## N-covered Ag(111) at a coverage of 10.4 N atoms/nm², starting from the clean surface, 0.86 nm² cell
r2SCAN+rVV10 results
remark: a rebuilt layer, which a real surface needn't reach; from a provisional projection
mean ICOHP of the intact Ag–Ag back bonds before modification, for surface Ag bonded to 2 N of the added atoms: -0.61 eV
final-state average ICOHP of the unbroken back bonds to Ag of surface Ag atoms having 2 added N neighbours: -0.37 eV